| compound | case | theory | remark | ³¹P principal hyperfine coupling constant (smallest in magnitude) [MHz] | ³¹P hyperfine parameter Ayy (principal value of intermediate magnitude) [MHz] | largest-magnitude eigenvalue of A(³¹P) [MHz] |
|---|---|---|---|---|---|---|
| InP | P_In-P_In associate, charge -1, spin 1/2, about C1 symmetry, nucleus: P with 3 In at 2.54 to 2.56 Å and 1 P at 2.70 Å, 2.7 Å from the atom with the most spin | HSE06 hybrid DFT | this charge is never the stable one; the isotropic part lacks core polarization | 1085 | 1087 | 1193 |